AlVO4 (space group P2/c) / r2SCAN+D3(BJ)-ATM / one-third of the trace of the high-frequency dielectric tensor: 6.269 / n_avg (long-wavelength limit, mean over directions): 2.504